Calculated properties

When one HF molecule in a-SiO2 (single-cell bottleneck in a ring containing 7 silicon and 7 oxygen atoms, center-to-nearest-atom distance 2.22 Å in the pristine glass, closest approach 1.51 Å between H and O) is calculated with transition-state theory on r²SCAN+rVV10 (remark: not checked against measurements; a learned potential made the glass; one of the path's saddles is unconfirmed, so the barrier may be too low; uncertain by an order of magnitude or more; a real film may be far more permeable), the log10(P in mol/m/s/Pa) for the given cell, dilute-gas regime, 200 °C is -16.2, the log10(P in mol/m/s/Pa) for the given cell, dilute-gas regime, 400 °C is -15.9 and the log10(P in mol/m/s/Pa) for the given cell, dilute-gas regime, 900 °C is -15.4.
When MoOI2 on Si-terminated hexagonal MoSi2(10-11) is calculated with rev-vdW-DF2 (remark: this method missed its lab check), the adsorption energy ΔE_ads (exothermic negative) is -4.71 eV and the E_form using solid Mo and HI, H2O and H2 gases as references is -3.76 eV.
When MoO2 adsorbed on Mo(110) precovered with 7.1 C per nm² (1.12 nm² cell) is calculated with r²SCAN+rVV10//rev-vdW-DF2 (remark: the same calculation in rev-vdW-DF2 missed its lab check on clean surfaces; the surface itself rearranges; the layer rearranges into a higher form than its reference, and a lower one may exist; the layer has a lower arrangement that the search missed; the search may have missed a lower arrangement of the layer; may include a further rebuilding of the surface), the adsorption energy ΔE_ads (exothermic negative) is -7.60 eV.
We ran harmonic transition-state theory on r²SCAN+rVV10//rev-vdW-DF2 on the reaction Rh(C2H5)(PF3)2* + H* → Rh(PF3)2* + C2H6* on Al/Rh-terminated RhAl(110) (remark: the same calculation in rev-vdW-DF2 missed its lab check on barriers) and found that its log₁₀(k1/s⁻¹), forward step, per site with θ = 1 for each adsorbed reactant, T = 200 °C is 8.0, its log₁₀(k1/s⁻¹), forward step, per site with θ = 1 for each adsorbed reactant, T = 300 °C is 8.9, its log₁₀(k1/s⁻¹), forward step, per site with θ = 1 for each adsorbed reactant, T = 400 °C is 9.5 and its log10 kb (s⁻¹ per site, unit coverages) at 300 °C is 2.5.
We ran PBEsol ΔSCF on HSE06 geometries on a Ga atom (bonded to 1 H at 1.65 Å and 3 O at 1.79 to 1.89 Å; bonded to the added H; 0.6 Å into the amorphous InGa3Zn2O8 from the interface) at an O vacancy with added 2 H (charge +2; 0.9 Å into the amorphous InGa3Zn2O8 from the interface) in a stack of non-crystalline Al2O3 layer over a non-crystalline InGa3Zn2O8 underlayer (remark: atoms' shifts narrowly missed their lab check; one small model of the interface; includes a wider rearrangement of the stack) and found that its Ga 2p binding energy shift relative to the average inside the defect-free amorphous InGa3Zn2O8 is 0.64 eV, its Ga 2p initial-state shift with respect to the average binding energy in the interior of the amorphous InGa3Zn2O8 without the defect is 0.82 eV and its Ga 2p CLS, screening part (ref. mean line inside defect-free a-InGa3Zn2O8) is -0.18 eV.
We ran r²SCAN+rVV10 on the reaction Al-N + HF → Al-F + H-N of one molecule with one Al-N bond in a-AlN (at one 1.9 Å bond picked as typical, with the attacked Al bonded to 4 N, and the leaving N to 4 Al at angles of 112°, 116° and 121° to the bond, in the product) (remark: a learned potential made the glass; other bonds change too; the molecule falls apart with no barrier; the attacked bond doesn't fully break) and found that its q_Bader(attacked Al) is 2.42 e, its atoms-in-molecules (AIM) net charge of the leaving nitrogen is -2.09 e, its partial charge (Bader) on the molecule's F is -0.94 e and its transferred-H Bader charge is 0.40 e.
When the loss of one H atom from adsorbed CH2 to the Ru(10-15) surface, leaving CH* and H* is calculated with rev-vdW-DF2 (remark: not checked against measurements), the surface reaction energy ΔE, each adsorbate in its own cell is -0.59 eV.
When an In atom (with a share of the trapped electrons; neighbours O at 2.10, 2.12 and 2.15 Å; nearest metal Ga at 3.12 Å; 1.69 Å from the defect) at an O vacancy (charge 0; the missing O was bonded to 3 In and 1 Ga; nearest metals In at 1.7 Å, In at 2.2 Å, Ga at 2.2 Å, In at 2.3 Å and Ga at 3.5 Å) in amorphous InGaZnO4 is calculated with r²SCAN (remark: a learned potential made the glass; it may ionize in a larger cell), the change in s-orbital occupation in the atomic sphere relative to the same atom in the defect-free structure is 0.13.